DFT results

YThSe4 (P4mm) by optB86b-vdW -> total magnetic moment per atom 0.00 μ_B/atom
Li2IrSn (F-43m) by DFT (PBEsol) -> total magnetic moment per atom 0.00 μ_B/atom
AuLi2Sb (R3m) by r²SCAN+rVV10 -> total magnetic moment per atom 0.00 μ_B/atom
HfK2O3 (Cmc2_1) by r²SCAN+rVV10 -> total magnetic moment per atom 0.00 μ_B/atom
ZrBrCl4 (P-1) by optB86b-vdW -> total magnetic moment per atom 0.00 μ_B/atom
Sr2Pt3O8 (C2/m) by r2SCAN meta-GGA -> total magnetic moment per atom 0.00 μ_B/atom
NbKO2 (P6_3/mmc) by rev-vdW-DF2 -> total magnetic moment per atom 0.00 μ_B/atom
ZrO(SO4) (C2/c) by r2SCAN meta-GGA -> total magnetic moment per atom 0.00 μ_B/atom
PdBiS (P2_13) by r2SCAN meta-GGA -> total magnetic moment per atom 0.00 μ_B/atom
ZrLi2N2 (P-3m1) by r2SCAN meta-GGA -> total magnetic moment per atom 0.00 μ_B/atom
chalcopyrite AlCuS2 (I-42d) by r2SCAN meta-GGA -> total magnetic moment per atom 0.00 μ_B/atom
Al3TiC (P4/mmm) by r2SCAN meta-GGA -> total magnetic moment per atom 0.00 μ_B/atom